Simulation summary

Within DFT-r2SCAN, KNa2BiBr6 [R3] is found to have a lowest optical phonon at the zone centre (negative if imaginary) of 43.12 cm⁻¹, a mean electronic relative permittivity of 3.204, a long-wavelength refractive index (mean over directions) of 1.790 and a birefringence (extraordinary less ordinary index) of -0.011.
Within DFT-r2SCAN, CrCl3 [R-3c] is found to have a lowest optical phonon at the zone centre (negative if imaginary) of 121.8 cm⁻¹.
hexagonal close-packed titanium (uniaxially strained by +1% along [11-20]) was studied in DFT-HSE06, where its lowest optical phonon at the zone centre (negative if imaginary) equals 49.31 cm⁻¹.
Within DFT-PBEsol, MgCaNi2P2 [P-3m1] is found to have a lowest optical phonon at the zone centre (negative if imaginary) of 133.7 cm⁻¹, a resistivity from phonons at 300 K (in the basal plane) of 17.75 μΩ cm, a resistivity from phonons at 300 K (along c) of 40.94 μΩ cm, an electron-phonon coupling constant λ of 0.422 and an electrons' mean free path at 300 K of 6.970 nm.
Within SevenNet-0 (machine-learned potential), CaMoB4 [P6/mmm] is found to have a lowest optical phonon at the zone centre (negative if imaginary) of -252.3 cm⁻¹.
Within PET-MAD-S 1.6 (machine-learned potential), hexagonal diamond Si [P63/mmc] is found to have a lowest optical phonon at the zone centre (negative if imaginary) of 120.3 cm⁻¹.
AgAuIn2Bi2 [F222] was studied in DFT-HSE06 (remark: doubtful: it relaxed to a cell whose proportions differ from the given one's by over 8%), where its lowest optical phonon at the zone centre (negative if imaginary) equals 26.84 cm⁻¹.
KZn2AlO4 [I-42m] was studied in MACE-MPA-0 (machine-learned potential), where its lowest optical phonon at the zone centre (negative if imaginary) equals 131.3 cm⁻¹.
Within DFT (LDA), CaAuAs [P63mc] is found to have a lowest optical phonon at the zone centre (negative if imaginary) of 58.74 cm⁻¹.
Within DFT-r2SCAN, FrK3Br4 [Cmmm] is found to have a lowest optical phonon at the zone centre (negative if imaginary) of 31.05 cm⁻¹.
HfZrCu [I4mm] was studied in PET-MAD-S 1.6 (machine-learned potential), where its lowest optical phonon at the zone centre (negative if imaginary) equals 138.5 cm⁻¹.
Within DFT-r2SCAN, KAlTe2 [C2] is found to have a lowest optical phonon at the zone centre (negative if imaginary) of 29.02 cm⁻¹, a mean electronic relative permittivity of 3.863 and a long-wavelength refractive index (mean over directions) of 1.966.
Zn3In2O6 [R3m] (+3% biaxial strain in the (0001) plane) was studied in DFT-r2SCAN, where its lowest optical phonon at the zone centre (negative if imaginary) equals 57.11 cm⁻¹.
monoclinic arsenic triselenide [P2_1/c] (uniaxially strained by -2% along [001]) was studied in r2SCAN+D3(BJ), where its lowest optical phonon at the zone centre (negative if imaginary) equals 17.31 cm⁻¹.
InGaNAs [R3m] (-2% biaxial strain in the (0001) plane) was studied in MACE-MPA-0 (machine-learned potential), where its lowest optical phonon at the zone centre (negative if imaginary) equals 34.78 cm⁻¹.
SrMgAg2Ga2 [P-3m1] was studied in DFT-HSE06, where its lowest optical phonon at the zone centre (negative if imaginary) equals 60.65 cm⁻¹.
Within DFT-PBEsol, FrYSe2 [R-3m] is found to have a lowest optical phonon at the zone centre (negative if imaginary) of 48.68 cm⁻¹.
BaAu [P63/mmc] was studied in DFT-HSE06, where its lowest optical phonon at the zone centre (negative if imaginary) equals 44.24 cm⁻¹.
TiTaMo4 [Cmmm] was studied in DFT-PBEsol, where its lowest optical phonon at the zone centre (negative if imaginary) equals 159.6 cm⁻¹, its electron-phonon coupling constant λ equals 0.241 and its electrons' mean free path at 300 K equals 14.80 nm.
CdMoN2 [P6_3mc] (in the ZnMoN2 lattice) was studied in DFT-r2SCAN, where its lowest optical phonon at the zone centre (negative if imaginary) equals -64.21 cm⁻¹.
Within r2SCAN+rVV10, SnTiS2Se2 [P3m1] is found to have a lowest optical phonon at the zone centre (negative if imaginary) of 15.70 cm⁻¹.
Within DFT-r2SCAN, Fr4ZnAs2 [R-3m] is found to have a lowest optical phonon at the zone centre (negative if imaginary) of 24.10 cm⁻¹.
Within DFT-PBEsol, LiRuF6 [R-3] is found to have a lowest optical phonon at the zone centre (negative if imaginary) of 67.18 cm⁻¹.
Within HSE06+D3(BJ), Sc4Se3SCl4 [Fmm2] (-2% (001) biaxial strain) is found to have a lowest optical phonon at the zone centre (negative if imaginary) of 81.33 cm⁻¹.